Calculated properties

[r2SCAN] Ba2RhIr3Sn4 (P-4m2), neutral Rh-on-Sn antisite (site 1 of 3), 30-atom cell, from the pure elements: ΔEf = 1.47 eV
[HSE06] TiMo2TaS8 (P-6m2), neutral Ta-on-Mo antisite, 36-atom cell, from the pure elements (remark: doubtful: it includes the strain energy of another functional's geometry): ΔEf = -0.86 eV
[r2SCAN+D3(BJ)] BaSrNCl (R3m), neutral O interstitial (O_i), 28-atom cell, from the pure elements: ΔEf = -2.76 eV
[rev-vdW-DF2] Sr3RhIn3Sn2 (P31m), neutral missing In atom (V_In), 27-atom cell, from the pure elements (remark: doubtful: it includes the strain energy of another functional's geometry): ΔEf = 1.47 eV
[r2SCAN] MgCd5Se2Te4 (P3m1), neutral missing Cd atom (V_Cd) (site 5 of 5), 36-atom cell, from the pure elements: ΔEf = 3.66 eV
[r2SCAN+rVV10] TiPdNi4 (F-43m), neutral Pd-on-Ti antisite, 24-atom cell, from the pure elements: ΔEf = 2.51 eV
[r2SCAN+rVV10] Li2SrAsH (Cmcm), neutral missing H atom (V_H), 40-atom cell, from the pure elements (remark: doubtful: it includes the strain energy of another functional's geometry): ΔEf = 1.21 eV
[rMS-RPBEl] Sc12TiAl3 (P4/mmm), neutral Al interstitial (Al_i), 32-atom cell, from the pure elements (remark: doubtful: it includes the strain energy of another functional's geometry): ΔEf = 1.61 eV
[optB88-vdW] La2Pt4GeSi3 (P-4m2), neutral Pt-on-Si antisite defect (Pt_Si) (5-fold site), 30-atom cell, from the pure elements (remark: doubtful: it includes the strain energy of another functional's geometry): ΔEf = 1.11 eV
[PBEsol] Sn8Si7C (P1), neutral Sn-on-Si antisite defect (Sn_Si) (site 7 of 7), 32-atom cell, from the pure elements: ΔEf = 0.25 eV
[HSE06] In4Ga2N5As (P1), neutral missing N atom (V_N) (site 4 of 5), 24-atom cell, from the pure elements (remark: doubtful: it includes the strain energy of another functional's geometry): ΔEf = 1.08 eV
[r2SCAN] SnGe9Si2 (Cm), neutral Si-on-Ge antisite defect (Si_Ge) (site 8 of 9), 36-atom cell, from the pure elements: ΔEf = 0.04 eV
[vdW-DF3-opt2] SnMoTe4 (P-6m2), neutral Sn interstitial (Sn_i), 24-atom cell, from the pure elements (remark: doubtful: it includes the strain energy of another functional's geometry): ΔEf = 0.19 eV
[r2SCAN] LaPd4Zn (Cmmm), neutral La interstitial (La_i), 36-atom cell, from the pure elements: ΔEf = 1.50 eV
[MACE-MPA-0 (machine-learned potential)] LaSc3O6 (R3), neutral missing Sc atom (V_Sc) (site 1 of 3), 40-atom cell, from the pure elements: ΔEf = 11.26 eV
[rev-vdW-DF2] NbTi3O8 (Pmm2), neutral Nb-on-Ti antisite defect (Nb_Ti) (site 3 of 3), 24-atom cell, from the pure elements (remark: doubtful: it includes the strain energy of another functional's geometry): ΔEf = 2.43 eV